Computed values

| Compound | Symmetry | Case | Theory | Result |
|---|---|---|---|---|
| Os2Al3 | I4/mmm | - | the Boltzmann equation for a metal (r2SCAN, scaled by Ziman's formula, with PBEsol's spin-orbit correction) | phonon-limited resistivity at 77 K from the Ziman formula (r2SCAN, including any spin-orbit correction) 3.02 μΩ-cm |
| BaMn2O(PO4)2 | Pnma | - | a learned potential, at 300 K with vibrations, on a structure that the potential relaxed and DFT didn't | MLIP atomic volume at 300 K with phonon contributions 13.27 Å3/atom |
| K3NaRu2O8 | C2/c | - | DFT (r2SCAN) | atomic volume 16.5 Å3/atom |
| BaY2Se4 | Pnma | - | r2SCAN+rVV10 | enthalpy of formation -2.32 eV/atom |
| La3Cu3Sb4 | I-43d | - | DFT (r2SCAN) | r2SCAN λ_ep at a hole doping of 0.1 h⁺/atom 0.39; logarithmic average phonon frequency ω_log at 0.1 holes per atom in r2SCAN 11.4 meV; superconducting critical temperature T_c at a hole doping of 0.1 per atom (anisotropic theory, r2SCAN) 0.4 K; superconducting T_c at 0.1 holes/atom (r2SCAN) 0.4 K |
| Tb2Ni2In | Cmmm | - | DFT (r2SCAN) | minimum over directions of the phonon-limited resistivity ρ at 300 K (r2SCAN, with SOC correction if any) 13.27 μΩ-cm |
| rock-salt LaTe | - | - | DFT (r2SCAN) | spectral width of the hyperbolic region 0.00 eV; CIELAB chroma C*_ab 28; lightness L* 54; redness (a*) 15; CIELAB b* 24; lowest plasma energy ħω_p over all polarisations 4.96 eV |
| Co2ZnGe | Fm-3m | (110) surface plane | DFT (r2SCAN) | surface energy σ 1.49 J/m² |